* amorphous MoO3 with 4.1 OH per nm² (a model of molybdenum's native oxide), carrying the product of O-H* + MoF6 → O-MoF5* + HF, H2 adsorbed, 1.46 nm² cell: transition-state theory on ωB97M-V//r²SCAN+rVV10 (remark: not checked against measurements; one patch of a glass that a learned potential made; the precursor's own reaction is doubtful) log10 of the first-order rate constant for molecular desorption in s⁻¹ at 150 °C 12.5, log10 of the first-order rate constant for molecular desorption in s⁻¹ at 250 °C 12.5, log10 of the first-order rate constant for molecular desorption in s⁻¹ at 350 °C 12.5, log10 of the first-order rate constant for molecular desorption in s⁻¹ at 450 °C 12.5
* clean TiN(100), reaction MoO2Cl2 → MoO2Cl* + Cl* at a full inhibitor layer of octylphosphonic acid (bound by OctPO3H2 → PC8H18O3* + ½ H2; 5.0 per nm²), less one molecule per cell,, 1.78 nm² surface unit cell, gas-phase pressure of 10 Pa: transition-state theory on optB88-vdW//r²SCAN+rVV10 (remark: not checked against measurements; its electronic state is in doubt; no saddle was found; the product can fall back, so it assumes a further step that takes 1 s; the products lie above the transition state; with estimated vibrations) log10 of the net rate per site in s⁻¹ at 250 °C, for this reaction in the absence of competing ones -15.5, log10 of the net rate per site in s⁻¹ at 400 °C, for this reaction in the absence of competing ones -15.3, log10 of the net rate per site in s⁻¹ at 550 °C, for this reaction in the absence of competing ones -15.0
* amorphous SiO2 film surface with an areal OH density of 4.1/nm², reaction O-H* + MoO2Cl2 → O-MoO2Cl* + HCl at a full inhibitor layer of (dimethylamino)dimethyl(3,3,3-trifluoropropyl)silane (bound by SiMe2(C2H4CF3)(NMe2) + H* → SiC5H10F3* + C2H7N; 2.1 per nm²), 1.45 nm² periodic slab model: optB88-vdW//r²SCAN+rVV10 (remark: not checked against measurements; an unconfirmed saddle; one patch of a glass that a learned potential made; the slab has a lower form) transition-state level, with the zero of energy at the separated reactants 0.22 eV, activation barrier from the adsorbed state 0.89 eV
* bare Ru(0001) slab, reaction Ru(EtCp)2 → C14H17Ru* + H* (by C-H scission; Ru(EtCp)2 = bis(ethylcyclopentadienyl)ruthenium) at a full inhibitor layer of phenylphosphonic acid (bound by PhPO3H2 → PC6H6O3* + ½ H2; 1.9 per nm²), less one molecule per cell,, 1.57 nm² surface unit cell, gas-phase pressure of 10 Pa: transition-state theory on rev-vdW-DF2//r²SCAN+rVV10 (remark: not checked against measurements; with estimated vibrations) log10 of the net rate per site in s⁻¹ at 150 °C, for this reaction in the absence of competing ones 4.2, log10 of the net rate per site in s⁻¹ at 250 °C, for this reaction in the absence of competing ones 4.1, log10 of the net rate per site in s⁻¹ at 350 °C, for this reaction in the absence of competing ones 4.1
* bare Cu(111) slab, reaction HfCp(OMe)3 → Hf(C5H5)(OMe)2* + OMe* (HfCp(OMe)3 = (cyclopentadienyl)trimethoxohafnium) at a full inhibitor layer of acetylacetone (enol) (bound by Hacac → C5H7O2* + ½ H2; 2.7 per nm²), less one molecule per cell,, 1.48 nm² surface unit cell, gas-phase pressure of 10 Pa: transition-state theory on r²SCAN+rVV10 (remark: not checked against measurements; a lower path may exist; the inhibitors move aside, over an unknown barrier; with estimated vibrations) Arrhenius activation energy of the surface reaction starting from the adsorbed state at 250 °C 0.68 eV, lg(A/s⁻¹) for the forward reaction of the adsorbed reactant, T = 250 °C 13.1, decadic logarithm of the rate coefficient in s⁻¹ for reaction out of the adsorbed state at 250 °C 6.6, log10 kr (reverse reaction, kr in s⁻¹) at 250 °C 11.4, log10 of the forward turnover frequency in s⁻¹ at 250 °C, neglecting the reverse reaction -1.6
* bare Co(0001), reaction [C4H10O3P]* + HfCl4 → Cl* + [C4H10O3P]HfCl3* at a full inhibitor layer of butylphosphonic acid (bound by BuPO3H2 → PC4H10O3* + ½ H2; 5.4 per nm²), less one molecule per cell,, 1.47 nm² cell: optB88-vdW//r²SCAN+rVV10 (remark: not checked against measurements) adsorbed-product state energy with respect to the isolated reactants -1.14 eV
* amorphous HfO2 film surface with an areal OH density of 6.7/nm², reaction O-H* + HfCp(OMe)3 → O-Hf(C5H5)(OMe)2* + MeOH (HfCp(OMe)3 = (cyclopentadienyl)trimethoxohafnium) at a full inhibitor layer of acetic acid (bound by AcOH + OH* → C2H3O2* + H2O; 6.7 per nm²), less one molecule per cell,, 1.19 nm² surface unit cell, gas-phase pressure of 10 Pa: transition-state theory on rev-vdW-DF2//r²SCAN+rVV10 (remark: not checked against measurements; a spectator ligand has slipped on or left its metal; an unconfirmed saddle; one patch of a glass that a learned potential made; other bonds change too; with estimated vibrations) Arrhenius activation energy of the surface reaction starting from the adsorbed state at 250 °C 0.79 eV, decadic logarithm of the rate coefficient in s⁻¹ for reaction out of the adsorbed state at 250 °C -0.6, log10 kr (reverse reaction, kr in s⁻¹) at 250 °C 10.0, log10 of the reactive sticking coefficient at 250 °C -13.9
* bare W(110) slab, reaction Hf(NMe2)4 → C8H23HfN4* + H* (by C-H scission; Hf(NMe2)4 = tetrakis(dimethylamido)hafnium) at a full inhibitor layer of pinacolborane (bound by HBpin → BC6H12O2* + ½ H2; 2.7 per nm²), 1.48 nm² periodic slab model: optB88-vdW//r²SCAN+rVV10 (remark: not checked against measurements) transition-state level, with the zero of energy at the separated reactants 1.35 eV, activation barrier from the adsorbed state 2.32 eV, shift of the transition-state energy by the inhibitor, inhibited less uninhibited surface, each at its best site 4.27 eV
* hexagonal La2O3(0001) surface with a hydroxyl density of 10.0 OH/nm², reaction [C6H6N]* + MoCl5 → Cl* + [C6H6N]MoCl4 at a full inhibitor layer of aniline (bound by aniline + OH* → C6H6N* + H2O; 3.3 per nm²), 1.20 nm² surface unit cell, gas-phase pressure of 10 Pa: transition-state theory on r²SCAN+rVV10 (remark: not checked against measurements; from a constrained structure, not a true saddle; other bonds change too; the adsorbed precursor is ionized, so this holds only at about one per cell; the constraint may raise the top; the slab has a lower form; the surface has many forms, and lower ones may exist; with estimated vibrations) log10 of the net rate per site in s⁻¹ at 250 °C, for this reaction in the absence of competing ones 4.0, log10 of the net rate per site in s⁻¹ at 400 °C, for this reaction in the absence of competing ones 3.2, log10 of the net rate per site in s⁻¹ at 550 °C, for this reaction in the absence of competing ones 2.4
* disordered RuO2 layer on Ru(0001), with 3.8 OH per nm² (a model of ruthenium's native oxide), tetrakis(dimethylamido)hafnium adsorbed on a full inhibitor layer of acetylacetone (enol) (bound by Hacac + OH* → C5H7O2* + H2O; 2.5 per nm²), less one molecule per cell,, 1.57 nm² surface unit cell, gas-phase pressure of 10 Pa: transition-state theory on r²SCAN+rVV10 (remark: not checked against measurements; one patch of a glass that a learned potential made; with estimated vibrations) log10 of the equilibrium fractional coverage by the intact molecule at 250 °C, ignoring reactions -1.5
* NH2/H-terminated Si(100)-(2×1) (one of each per dimer, all NH2 on the same side of the dimer row), reaction Ru(tmm)(CO)3 → Ru(tmm)(CO)2* + CO (Ru(tmm)(CO)3 = tricarbonyl(trimethylenemethane)ruthenium) at a full inhibitor layer of butanethiol (bound by BuSH + NH2* → C4H9S* + NH3; 3.4 per nm²), less one molecule per cell,, 1.18 nm² periodic slab model: HSE06-D3(BJ)//r²SCAN+rVV10 (remark: not checked against measurements; an unconfirmed saddle) transition-state level, with the zero of energy at the separated reactants 1.32 eV, activation barrier from the adsorbed state 1.92 eV, shift of the transition-state energy by the inhibitor, inhibited less uninhibited surface, each at its best site 0.12 eV
* 2×1-reconstructed Ge(100) with both atoms of each dimer terminated by one H apiece, reaction MoF6 → MoF5* + F*, 1.28 nm² surface unit cell, gas-phase pressure of 10 Pa: transition-state theory on HSE06-D3(BJ)//r²SCAN+rVV10 (remark: r2SCAN+rVV10 missed its lab check on sticking probabilities; a structure isn't fully relaxed; an electron probably moves on adsorption; its electronic state is in doubt; with estimated vibrations) decadic logarithm of the rate coefficient in s⁻¹ for reaction out of the adsorbed state at 250 °C -2.8
* amorphous Al2O3 surface with 7.2 F atoms per nm², reaction Ru(EtCp)2 → Ru(EtCp)* + EtCp* (Ru(EtCp)2 = bis(ethylcyclopentadienyl)ruthenium), 1.11 nm² periodic slab model: r²SCAN+rVV10 (remark: one patch of a glass that a learned potential made; the slab has a lower form) length of the new Ru-F bond in the product 2.17 Å, length of the new C-Al bond in the product 2.36 Å
* bare Mo(110) slab, MoO2Cl2 adsorbed on a full inhibitor layer of pinacolborane (bound by HBpin → BC6H12O2* + ½ H2; 2.6 per nm²), less one molecule per cell,, 1.54 nm² periodic slab model: optB88-vdW//r²SCAN+rVV10 (remark: not checked against measurements) energy of molecular adsorption, with negative values meaning bound -5.29 eV
* a-Si3N4 with 4.3 NH2/nm² and 4.3 NH/nm², Mo(CO)6 adsorbed on a full inhibitor layer of octylphosphonic acid (bound by OctPO3H2 + NH2* → PC8H18O3* + NH3; 4.3 per nm²), less one molecule per cell,, 1.16 nm² surface unit cell, gas-phase pressure of 10 Pa: transition-state theory on HSE06-D3(BJ)//r²SCAN+rVV10 (remark: not checked against measurements; one patch of a glass that a learned potential made; the reference layer relaxed to a lower form; the slab has a lower form; with estimated vibrations) log10 of the equilibrium fractional coverage by the intact molecule at 250 °C, ignoring reactions -8.3
* hydroxylated monoclinic ZrO2(-111), with 4.5 bridging OH per nm², reaction [C2H5O]* + MoCl5 → Cl* + [C2H5O]MoCl4 at a full inhibitor layer of ethanol (bound by EtOH + OH* → C2H5O* + H2O; 4.5 per nm²), less one molecule per cell,, 1.33 nm² cell: rev-vdW-DF2//r²SCAN+rVV10 (remark: not checked against measurements; in the adsorbed product the ligand only bridges to the surface) adsorbed-product state energy with respect to the isolated reactants -1.81 eV
* Co native oxide surface model: wurtzite CoO(0001), 5.7 OH/nm², all bridging, reaction O-[C3H9Si]* + HfCl4 → O-HfCl3* + [C3H9Si]Cl at a full inhibitor layer of (dimethylamino)trimethylsilane (bound by SiMe3(NMe2) + H* → SiC3H9* + C2H7N; 2.8 per nm²), less one molecule per cell,, 1.40 nm² periodic slab model: optB88-vdW//r²SCAN+rVV10 (remark: not checked against measurements; this method nearly closes the oxide's gap) adsorbed-product state energy with respect to the isolated reactants -2.05 eV, ΔE_rxn (separated reactants → separated products) -1.42 eV